DFT results

α-Al₂O₃ (R3̄c, rhombohedral), nearest-neighbor C_Al–La_Al pair, charge 0, spin 1/2, about C1 symmetry, nucleus: O with 3 Al at 1.79 to 1.84 Å, 2.45 Å from the atom with the most spin by r2SCAN on HSE06 geometries (remark: in a test radical the isotropic part was over 25% off the all-electron value) → isotropic ¹⁷O hyperfine coupling a -21.4 MHz, axial ¹⁷O hyperfine coupling b (A∥ = a + 2b) -5.79 MHz
a-InZnO (In:Zn = 5:1), O atom (bonded to 4 In; 2.80 Å from the defect) at an O vacancy (charge 0; the missing O was bonded to 2 In and 1 Zn; nearest metals In at 1.2 Å, In at 2.1 Å, Zn at 2.2 Å, Zn at 3.1 Å and In at 3.4 Å) by LAK on r2SCAN geometries (remark: such values missed their lab check; a learned potential made the glass) → quadrupole coupling C_Q of ¹⁷O 2.11 MHz
Fe-doped layered hexagonal GaN (4.17% of cation sites, layers held flat), σ = 0, single SQS configuration, Ga₄₆Fe₂N₄₈ by r²SCAN (remark: the same calculation in HSE06 missed its lab check) → calculated band gap (counting any defect levels) 1.5 eV
Ru(C6H6)(chd) adsorbed on Al-terminated RuAl(100) precovered with 1.2 chd per nm², 1.61 nm² cell, chd: 1,3-cyclohexadiene by rev-vdW-DF2 → longest Ru-C bond length within the adsorbate 2.26 Å, longest C-C bond length within the adsorbate 1.54 Å
NbC (Fm-3m), dissolved Zn, rich limits set by the pure elements or spontaneous vacancies, ignoring other compounds by optB86b-vdW on r2SCAN geometries (remark: the same calculation in r2SCAN missed its lab check; this route is in doubt) → equilibrium activation energy of diffusion by Nb vacancies, from its most stable site (Nb-rich) 7.93 eV, equilibrium activation energy of diffusion by C vacancies, from its most stable site (Nb-rich) 3.01 eV, equilibrium activation energy of diffusion by Nb vacancies, from its most stable site (C-rich) 7.80 eV, equilibrium activation energy of diffusion by C vacancies, from its most stable site (C-rich) 3.38 eV
SiH₄* + Cl* → SiH₃* + HCl* over Ir(111) at an Cl precoverage of 7.8 per nm², surface cell area 1.03 nm² by optB88-vdW//rev-vdW-DF2 (remark: the same calculation in rev-vdW-DF2 missed its lab check on clean surfaces' barriers; a bond is so stretched that an adsorbate may be little more than its pieces; the layer rearranges into a higher form than its reference, and a lower one may exist; an adsorbed state may be short-lived; the search may have missed a lower arrangement of the layer; only an estimate, as no saddle converged; the top lies below the separated reactants or products) → reverse activation barrier from the separately adsorbed products 0.78 eV
wurtzite ZnO (P6₃mc, hexagonal), nearest-neighbor Ag_Zn–Li_Zn pair, charge 0, spin 1, about Cs symmetry, nucleus: Zn with 4 O at 1.92 to 2.01 Å, 3.34 Å from the atom with the most spin, mean of 2 alike by DD-PBE0 on HSE06 geometries (remark: the sign means little, as η is near 1) → quadrupole coupling eQVzz/h of ⁶⁷Zn -13.2 MHz
bare TiO₂(110) (rutile), reaction MeOH → OMe* + H* (dissociative adsorption), 1.15 nm² surface cell by HSE06-D3(BJ)//r2SCAN+rVV10 (remark: r2SCAN+rVV10 missed its lab check on barriers; sensitive to the slab's thickness) → activation barrier (from the adsorbed state) 0.21 eV, transition-state energy (relative to the separated reactants) -1.12 eV, reverse barrier 0.41 eV
inward transport of oxygen atoms at the (111)-oriented palladium surface, initial state: most stable subsurface site down to 2.15 Å, final state: most stable site 2.15–4.3 Å deep, moving atom: the most weakly adsorbed of 3 O per cell (5.0 nm⁻²), others remain adsorbed by RPBE + harmonic transition-state theory on rescaled rev-vdW-DF2 geometries and vibrations (remark: not checked against measurements) → log10 of the rate constant in s⁻¹ (200 °C) -3.6, log10 of the rate constant in s⁻¹ (300 °C) -0.7, log10 of the rate constant in s⁻¹ (400 °C) 1.3
pyridine adsorbed on fluorinated hexagonal La2O3(0001), with 15.0 F per nm², non-dissociative adsorption, θ = 0.83 nm⁻² by ωB97M-V//r2SCAN+rVV10 (remark: not checked against measurements; one of several forms of this termination; the surface is metastable, as it has a lower form) → adsorption energy (negative if bound) -1.06 eV
a-In–Ga–Zn–O with cation ratio In:Ga:Zn = 1:4:1, O atom (bonded to 1 In and 2 Ga; 2.92 Å from the defect) at an O vacancy holding two H (charge 0; as two H on metals; the missing O was bonded to 1 In, 1 Ga and 1 Zn; nearest metals Ga at 1.7 Å, Zn at 2.1 Å, In at 2.3 Å, Ga at 3.3 Å and Ga at 3.7 Å) by LAK on r2SCAN geometries (remark: such values missed their lab check; a learned potential made the glass) → quadrupole coupling C_Q of ¹⁷O 5.62 MHz
Rh (Fm3̄m, cubic), random distribution of Zn on the Rh sublattice, defect-to-lattice-site ratio 5.8:100 by GGA-PBEsol → root-mean-square displacement of the atoms from their lattice sites 0.01 Å, largest principal strain against the perfect crystal at equal volume (in any cell, uncertain by up to 2 points) 0.1 %
Ti(C₆H₆)₂ on N(CH₃)₂-covered C54 TiSi₂(111) (Si-terminated, initially 3.9 N(CH₃)₂/nm²), surface cell area 1.82 nm² by r2SCAN+rVV10//rev-vdW-DF2 (remark: the same calculation in rev-vdW-DF2 missed its lab check on clean surfaces) → adsorption energy (negative if bound) -0.59 eV
4H-SiC, defect pair of silicon-site vanadium and a native carbon interstitial, 4H polytype, charge 0, spin 1/2, on the quasi-cubic site of Si, about Cs symmetry, nucleus: Si with 4 C at 1.86 to 1.90 Å, 2.96 Å from the atom with the most spin, mean of 2 alike by HSE (remark: the isotropic part lacks core polarization) → principal ²⁹Si hyperfine value (smallest in size) -28.5 MHz, principal ²⁹Si hyperfine value (middle in size) -29.1 MHz, principal ²⁹Si hyperfine value (largest in size) -35.2 MHz
bare Ru(0001) slab, C atom (bonded to H and 2 C) of intact adsorbed HfCp2Me2, surface coverage 0.99 nm⁻² by RPBE ΔSCF on r2SCAN+rVV10 geometries (remark: its lab check passed, but had no case like this; partly dissociated, with a bond stretched by over 18%) → core-level C 1s binding energy (from the Fermi level, calibrated to one measured line) 284.14 eV
Ge(111) with a monolayer of H (one on each outermost Ge atom), etch step (*Ge)GeH2F → *GeH + GeHF(g) (GeHF leaving), 1.25 nm² surface cell by r2SCAN+rVV10 (remark: this method missed its lab check on barriers) → activation barrier 1.62 eV, overall barrier (largest rise from any state to a later one, desorption included) 1.79 eV